First-principles data

Within DFT (PBEsol), Ru2SrGeAs (No. 107) (+1% isotropic strain within the (001) plane) is found to have a lowest optical phonon at the zone centre (negative if imaginary) of 117.9 cm⁻¹.
CaMg3O4 (No. 47) was studied in DFT (PBEsol), where its lowest optical phonon at the zone centre (negative if imaginary) equals 156.7 cm⁻¹, its mean lattice thermal conductivity at 300 K equals 11.32 W/(m K) and its mean lattice thermal conductivity at 300 K with a single isotope of each element equals 11.47 W/(m K).
Within r2SCAN meta-GGA, RhV (No. 123) is found to have a lowest optical phonon at the zone centre (negative if imaginary) of 175.7 cm⁻¹.
SnSr2S3Se (No. 40) was studied in r2SCAN meta-GGA, where its lowest optical phonon at the zone centre (negative if imaginary) equals 26.03 cm⁻¹.
Within r2SCAN meta-GGA, PbIn2SrCl6 (No. 146) (constrained to the CaIn2PbCl6 lattice) is found to have a lowest optical phonon at the zone centre (negative if imaginary) of 39.52 cm⁻¹, a mean electronic relative permittivity of 3.591, a long-wavelength refractive index (mean over directions) of 1.895 and a birefringence (extraordinary less ordinary index) of -0.035.
L12 Rh3Ti (under uniaxial strain of +3% in the [111] direction) was studied in PET-MAD-S 1.6 (machine-learned potential), where its lowest optical phonon at the zone centre (negative if imaginary) equals 148.5 cm⁻¹.
Within DFT (PBEsol), Ba3SrNb2O9 (P-3m1) (+2.4% biaxial strain in the (0001) plane) is found to have a lowest optical phonon at the zone centre (negative if imaginary) of -108.6 cm⁻¹, a mean electronic relative permittivity of 4.634, a long-wavelength refractive index (mean over directions) of 2.153 and a birefringence (extraordinary less ordinary index) of -0.101.
Within r2SCAN meta-GGA, Ba2LaTaO6 (I4/m) is found to have a lowest optical phonon at the zone centre (negative if imaginary) of -43.82 cm⁻¹.